{"formula": "parallel-stacked MoSe2/WSe2/MoSe2 sandwich structure (AbA BcB AbA)", "case": "site letters run upward, cations lowercase and anions uppercase, layers constrained to equal in-plane lattice constants", "xc": "r2SCAN+rVV10", "remark": "not checked against measurements", "upward e⁻ transfer (layer 1 → layer 2) [×10¹² cm⁻²]": 0.32, "upward e⁻ transfer (layer 2 → layer 3) [×10¹² cm⁻²]": -0.32}